r²SCAN+rVV10 gives a Ru atom (bonded to 10 C) of intact adsorbed (2,4-dimethylpentadienyl)(ethylcyclopentadienyl)ruthenium on hydroxylated m-HfO₂(1̄11) slab with 2.3 singly coordinated and 2.3 bridge-bonded OH groups per nm² of surface (surface coverage 0.76 nm⁻²) a shortest Ru–C bond length of 2.15 Å, a longest Ru–C bond length of 2.26 Å and a height relative to the topmost heavy atom of the surface before adsorption of 2.9 Å.